Relaxed structures from a DFT study of the etch step *GaF + HF(g) → *GaF-F + H (on 1 As) (HF splitting its H-F bond; once the site has reacted with 1 HF) on bare GaAs(110)

They can include metastable forms, forms that only their symmetry keeps from distorting, and reference structures, such as a clean host or a free molecule. Many lattices were held, and may come from another functional. Learned potentials proposed many of the starting structures, and made any amorphous part.

A slab (30 As, 2 F, 30 Ga and 2 H atoms), relaxed in r2SCAN+rVV10 with the first 24 atoms held:
64
Lattice="11.9803 0 0 0 11.2952 0 0 0 25" pbc="T T F"
As 1.997 1.584 6
As 5.99 1.583 6.001
As 9.984 1.584 6
As 1.997 7.231 6
As 5.99 7.231 6
As 9.984 7.231 6
Ga 0 0.397 6.671
Ga 3.993 0.396 6.671
Ga 7.987 0.396 6.671
Ga 0 6.044 6.671
Ga 3.993 6.044 6.671
Ga 7.987 6.044 6.671
Ga 1.996 2.787 8.159
Ga 5.99 2.787 8.159
Ga 9.984 2.787 8.159
As 0 4.211 8.239
As 3.993 4.21 8.239
As 7.987 4.21 8.239
Ga 1.997 8.434 8.158
Ga 5.99 8.434 8.159
Ga 9.984 8.434 8.158
As 0 9.858 8.238
As 3.993 9.858 8.238
As 7.987 9.858 8.238
Ga 3.968 0.015 10.222
Ga 8.012 0.009 10.229
As 1.983 1.445 10.245
As 5.992 1.42 10.212
As 9.993 1.449 10.246
Ga 3.977 5.647 10.239
Ga 8.006 5.652 10.237
As 1.982 7.074 10.231
As 5.993 7.069 10.225
As 10.003 7.076 10.236
Ga 0.003 5.614 10.255
Ga 0.001 11.283 10.254
Ga 5.988 2.883 12.183
As 3.95 4.208 12.241
As 3.968 9.843 12.174
As 8.016 9.838 12.208
As 0.016 4.188 12.271
As 8.006 4.243 12.257
Ga 1.944 8.44 12.293
Ga 5.978 8.449 12.266
Ga 10.048 8.445 12.298
As 0.008 9.928 12.261
Ga 1.994 2.702 12.39
Ga 9.994 2.766 12.355
Ga 8.247 0.309 13.82
Ga 3.916 6.058 13.791
Ga 8.01 6.104 13.814
Ga 11.961 6.056 13.813
Ga 3.818 0.148 13.966
As 6.011 1.294 14.086
Ga 0.023 0.122 14.236
As 5.935 7.246 14.426
As 10.054 1.629 14.538
As 1.963 7.274 14.483
As 9.988 7.288 14.494
As 2.002 1.567 14.566
H 6.033 2.211 15.286
H 4.911 9.165 15.297
F 4.398 9.939 15.561
F 11.936 10.199 15.556

A slab (30 As, 2 F, 30 Ga and 2 H atoms), relaxed in r2SCAN+rVV10 with the first 24 atoms held:
64
Lattice="11.9803 0 0 0 11.2952 0 0 0 25" pbc="T T F"
As 1.997 1.584 6
As 5.99 1.583 6.001
As 9.984 1.584 6
As 1.997 7.231 6
As 5.99 7.231 6
As 9.984 7.231 6
Ga 0 0.397 6.671
Ga 3.993 0.396 6.671
Ga 7.987 0.396 6.671
Ga 0 6.044 6.671
Ga 3.993 6.044 6.671
Ga 7.987 6.044 6.671
Ga 1.996 2.787 8.159
Ga 5.99 2.787 8.159
Ga 9.984 2.787 8.159
As 0 4.211 8.239
As 3.993 4.21 8.239
As 7.987 4.21 8.239
Ga 1.997 8.434 8.158
Ga 5.99 8.434 8.159
Ga 9.984 8.434 8.158
As 0 9.858 8.238
As 3.993 9.858 8.238
As 7.987 9.858 8.238
Ga 3.967 0.001 10.243
Ga 8.009 0.009 10.236
As 1.984 1.438 10.236
As 5.986 1.423 10.22
As 10.004 1.434 10.236
Ga 3.969 5.651 10.232
Ga 8.01 5.658 10.224
As 1.981 7.08 10.239
As 5.991 7.066 10.217
As 10.004 7.08 10.241
Ga 0.005 5.617 10.253
Ga 0.009 11.273 10.252
Ga 5.98 2.847 12.228
As 3.936 4.185 12.218
As 8.026 4.189 12.2
Ga 5.948 8.537 12.18
As 3.951 9.91 12.239
As 8.019 9.859 12.238
Ga 10.028 2.737 12.343
As 0.028 4.194 12.265
Ga 1.968 8.464 12.29
Ga 10.046 8.459 12.297
As 0.011 9.931 12.271
Ga 1.979 2.66 12.394
Ga 8.199 0.363 13.842
Ga 3.744 5.973 13.806
Ga 8.209 5.968 13.786
Ga 0.009 6.053 13.817
As 5.968 1.298 14.136
As 5.978 6.962 14.119
Ga 3.782 0.02 14.252
Ga 0.026 0.137 14.253
As 10.053 1.637 14.533
As 1.942 7.329 14.533
As 10.026 7.301 14.522
As 1.983 1.585 14.565
H 6.112 2.255 15.299
H 5.958 7.934 15.273
F 4.141 10.116 15.539
F 11.883 10.143 15.505

A slab (30 As, 2 F, 30 Ga and 2 H atoms), relaxed in r2SCAN+rVV10 with the first 24 atoms held:
64
Lattice="11.9803 0 0 0 11.2952 0 0 0 25" pbc="T T F"
As 1.997 1.584 6
As 5.99 1.583 6.001
As 9.984 1.584 6
As 1.997 7.231 6
As 5.99 7.231 6
As 9.984 7.231 6
Ga 0 0.397 6.671
Ga 3.993 0.396 6.671
Ga 7.987 0.396 6.671
Ga 0 6.044 6.671
Ga 3.993 6.044 6.671
Ga 7.987 6.044 6.671
Ga 1.996 2.787 8.159
Ga 5.99 2.787 8.159
Ga 9.984 2.787 8.159
As 0 4.211 8.239
As 3.993 4.21 8.239
As 7.987 4.21 8.239
Ga 1.997 8.434 8.158
Ga 5.99 8.434 8.159
Ga 9.984 8.434 8.158
As 0 9.858 8.238
As 3.993 9.858 8.238
As 7.987 9.858 8.238
As 1.993 1.427 10.212
As 5.99 1.407 10.213
As 9.993 1.43 10.244
Ga 4.007 5.665 10.224
Ga 11.965 5.652 10.228
As 1.991 7.076 10.23
As 6 7.099 10.248
As 9.982 7.091 10.236
Ga 3.979 11.287 10.243
Ga 8.004 11.293 10.233
Ga 7.992 5.638 10.255
Ga 0.004 11.279 10.252
Ga 1.99 2.812 12.24
Ga 5.977 2.814 12.218
As 3.99 4.226 12.206
As 11.963 4.214 12.208
As 8.004 9.831 12.217
As 3.969 9.883 12.237
Ga 10.002 2.741 12.346
As 8.003 4.184 12.264
Ga 1.99 8.429 12.303
Ga 5.964 8.445 12.34
Ga 10.032 8.437 12.315
As 0.026 9.902 12.269
Ga 8.188 0.294 13.835
Ga 3.984 6.046 13.794
Ga 11.977 6.035 13.793
Ga 7.985 6.053 13.804
Ga 0.119 0.304 14.04
Ga 3.659 0.156 14.075
As 5.949 1.239 14.169
As 1.975 1.816 14.423
As 1.989 7.217 14.466
As 5.983 7.229 14.486
As 9.987 7.233 14.475
As 10.051 1.575 14.555
H 6.067 2.215 15.32
F 3.11 10.292 15.498
F 0.765 10.333 15.567
H 1.813 10.279 15.581

A slab (30 As, 2 F, 30 Ga and 2 H atoms), relaxed in r2SCAN+rVV10 with the first 24 atoms held:
64
Lattice="11.9803 0 0 0 11.2952 0 0 0 25" pbc="T T F"
As 1.997 1.584 6
As 5.99 1.583 6.001
As 9.984 1.584 6
As 1.997 7.231 6
As 5.99 7.231 6
As 9.984 7.231 6
Ga 0 0.397 6.671
Ga 3.993 0.396 6.671
Ga 7.987 0.396 6.671
Ga 0 6.044 6.671
Ga 3.993 6.044 6.671
Ga 7.987 6.044 6.671
Ga 1.996 2.787 8.159
Ga 5.99 2.787 8.159
Ga 9.984 2.787 8.159
As 0 4.211 8.239
As 3.993 4.21 8.239
As 7.987 4.21 8.239
Ga 1.997 8.434 8.158
Ga 5.99 8.434 8.159
Ga 9.984 8.434 8.158
As 0 9.858 8.238
As 3.993 9.858 8.238
As 7.987 9.858 8.238
Ga 3.98 -0.001 10.242
Ga 8.002 0.015 10.223
As 2.002 1.445 10.245
As 5.987 1.428 10.212
As 9.996 1.44 10.244
Ga 3.974 5.649 10.237
Ga 8.001 5.652 10.232
As 1.978 7.076 10.234
As 5.987 7.068 10.228
As 9.999 7.077 10.23
Ga 0.012 11.293 10.249
Ga 11.977 5.619 10.252
Ga 5.985 2.879 12.193
As 8.015 4.223 12.239
As 7.995 9.837 12.172
As 3.983 9.884 12.217
As 0.008 4.185 12.261
As 3.973 4.25 12.263
Ga 2.012 8.44 12.299
Ga 10 8.429 12.3
Ga 5.966 8.452 12.27
As 0.007 9.869 12.256
Ga 2.01 2.743 12.362
Ga 9.988 2.75 12.35
Ga 0.019 6.045 13.805
Ga 3.979 6.111 13.825
Ga 8.023 6.066 13.801
Ga 8.092 0.183 13.926
Ga 0.006 0.387 13.873
As 5.948 1.335 14.084
Ga 3.816 0.021 14.19
As 6.025 7.266 14.445
As 1.985 1.582 14.529
As 9.972 1.554 14.536
As 1.984 7.279 14.491
As 10.008 7.251 14.479
H 6.078 2.238 15.29
H 6.868 9.346 15.379
F 7.519 10.023 15.572
F 4.171 10.208 15.56
